Computed values

Calculations on Mn3N4 (Pnma) with DFT (r2SCAN) yield a Mn 3d electron count per atom (filled states) of 5.1, a manganese 3d band centre (filled states only, Fermi level at zero) of -3.77 eV, a N 2p electron count per atom (filled states) of 4.1 and a nitrogen 2p band centre (filled states only, Fermi level at zero) of -4.34 eV. Calculations on Pd7Pt2Ga2 (Imm2) with DFT (r2SCAN) yield a Pd 4d electron count per atom (filled states) of 9.3, a palladium 4d band centre (filled states only, Fermi level at zero) of -2.68 eV, a Pt 5d electron count per atom (filled states) of 9.0, a platinum 5d band centre (filled states only, Fermi level at zero) of -2.79 eV, a Ga 4s electron count per atom (filled states) of 1.1 and a gallium 4s band centre (filled states only, Fermi level at zero) of -7.15 eV. Calculations on KNaZrCl6 (P-31c) with r²SCAN+rVV10 yield a K 3p electron count per atom (filled states) of 6.0, a normalized first moment of the occupied K 3p projected density of states about the VBM of -10.84 eV, a Zr 4d electron count per atom (filled states) of 2.3, a Cl 3p electron count per atom (filled states) of 5.5 and a normalized first moment of the occupied Cl 3p projected density of states about the VBM of -1.09 eV. With DFT (r2SCAN), we obtain for Ca₂Au₂Al (C2/c, #15) an Au 5d electron count per atom (filled states) of 9.7, a gold 5d band centre (filled states only, Fermi level at zero) of -5.11 eV, an Al 3p electron count per atom (filled states) of 3.0 and an aluminum 3p band centre (filled states only, Fermi level at zero) of -2.49 eV. Calculations on Sr2RhAu3Sn4 (P-4m2) with DFT (r2SCAN) yield a Rh 4d electron count per atom (filled states) of 8.6, a rhodium 4d band centre (filled states only, Fermi level at zero) of -2.05 eV, an Au 5d electron count per atom (filled states) of 9.7, a gold 5d band centre (filled states only, Fermi level at zero) of -5.18 eV, a Sn 5s electron count per atom (filled states) of 1.6 and a tin 5s band centre (filled states only, Fermi level at zero) of -7.57 eV. Calculations on Cs2Ac2IrO7 (R-3c) with DFT (r2SCAN) yield an Ir 5d electron count per atom (filled states) of 6.0, a normalized first moment of the occupied Ir 5d projected density of states about the VBM of -4.79 eV, an O 2p electron count per atom (filled states) of 4.8 and a normalized first moment of the occupied O 2p projected density of states about the VBM of -2.16 eV. Calculations on ZnPdRh₂O₆ (Cmmm, #65) with DFT (r2SCAN) yield an O 2p electron count per atom (filled states) of 4.9 and an oxygen 2p band centre (filled states only, Fermi level at zero) of -4.23 eV. Calculations on KAc(SO4)2 (P-1) with DFT (r2SCAN) yield a K 3p electron count per atom (filled states) of 6.0, a normalized first moment of the occupied K 3p projected density of states about the VBM of -10.42 eV, an Ac 6d electron count per atom (filled states) of 1.0, a normalized first moment of the occupied Ac 6d projected density of states about the VBM of -3.89 eV, an Ac 5f electron count per atom (filled states) of 0.4 and a normalized first moment of the occupied Ac 5f projected density of states about the VBM of -3.09 eV. With DFT (r2SCAN), we obtain for Sr₃Pd₄Al₄ (Immm, #71) a Pd 4d electron count per atom (filled states) of 9.5, a palladium 4d band centre (filled states only, Fermi level at zero) of -3.11 eV, an Al 3p electron count per atom (filled states) of 2.3 and an aluminum 3p band centre (filled states only, Fermi level at zero) of -2.45 eV. Calculations on LuOBr (R3̄m, #166) with r²SCAN+rVV10 yield a Br 4p electron count per atom (filled states) of 5.3 and a normalized first moment of the occupied Br 4p projected density of states about the VBM of -1.54 eV. Calculations on C₁₁H₁₃FO₄ (C2, #5) with r²SCAN+rVV10 yield a F 2p electron count per atom (filled states) of 5.3 and a normalized first moment of the occupied F 2p projected density of states about the VBM of -5.67 eV. Calculations on Ir₂O₅ (C2/c, #15) with DFT (r2SCAN) yield an Ir 5d electron count per atom (filled states) of 6.4, an iridium 5d band centre (filled states only, Fermi level at zero) of -4.41 eV, an O 2p electron count per atom (filled states) of 4.7 and an oxygen 2p band centre (filled states only, Fermi level at zero) of -4.84 eV.